Computed values

Compound & Space group & Case & Theory & Computed energy band gap [eV] \\
\hline
tetragonal Fe2PtNi(100) surface & I-4m2 & film thickness 7.3 Å & HSEsol & 0.00 \\
cubic Zr4Au4AlGa3 & P-43m & - & hybrid DFT (HSE06) & 0.94 \\